DFT results

## AlGaY2 (P4/mmm, no. 123)
HSE12s results
bulk modulus: 65 GPa

## ZnPtRuZr (Pmmm, no. 47)
PBEsol results
lowest optical phonon at the zone centre (negative if imaginary): 125.2 cm⁻¹
electron-phonon coupling constant λ: 0.097
electrons' mean free path at 300 K: 31.90 nm

## Zr4C3O (Pm-3m, no. 221)
MS2 results
density of states within about 0.4 eV of the Fermi level: 0.255 states/eV per atom

## GaAlIn2Ba4O10 (Imm2, no. 44)
r²SCAN results
mean electronic relative permittivity: 3.853
long-wavelength refractive index (mean over directions): 1.963

## MoCrTa4Ti4 (P-1, no. 2)
PBEsol results
remark: without LO-TO splitting
highest zone-center phonon frequency: 251 cm⁻¹

## CrNb5 (Cmmm, no. 65), biaxial ε∥ = -3.6%, (010) plane
SevenNet-l3i5 (machine-learned potential) results
energy relative to the unstrained cell: 23.06 meV/atom
mean in-plane stress, positive in tension: -5.513 GPa

## ZnAu2SiS4 (I-4, no. 82)
PBEsol+D3(BJ) results
remark: doubtful
hole mass (harmonic mean over directions): 0.842 m_e

## Au4O3 (I41/amd, no. 141)
LDA results
density of states within about 0.4 eV of the Fermi level: 0.361 states/eV per atom

## PtIr2Cu3 (P-6m2)
rSCAN results
remark: doubtful: it includes the strain energy of another functional's geometry
formation energy: 0.0 eV per atom

## TaAu3Se2Te2 (Cmm2, no. 35)
rMS-RPBEl results
remark: doubtful: it includes the strain energy of another functional's geometry
formation energy: -0.3 eV per atom

## Ga3InP4 (P3m1, no. 156)
PBEsol results
lowest optical phonon at the zone centre (negative if imaginary): 50.47 cm⁻¹

## Ga2PSb (C2/m)
PBEsol results
remark: without LO-TO splitting
highest zone-center phonon frequency: 194 cm⁻¹